DFT results

V2CuO6 (Amm2, orthorhombic) was studied in r²SCAN, where its heat of formation equals -2.1 eV atom⁻¹. Within LDA, hashemite (CrBaO4) (remark: doubtful: it includes the strain energy of another functional's geometry) is found to have a heat of formation of -2.8 eV atom⁻¹. When it is measured, the formation enthalpy is -2.4978 eV/atom (298 K).